DFT results

Cs2SiBrCl5 (I4mm) / r2SCAN+rVV10 / average electron effective mass 0.61 m_e
monoclinic Li$_{3}$Pu$_{2}$ZrS$_{6}$ (C2/m, No. 12) / r²SCAN / bulk resistivity times mean free path along the axis where the product is largest 277 ×10⁻¹⁶ Ω m² / current spin polarization 100 %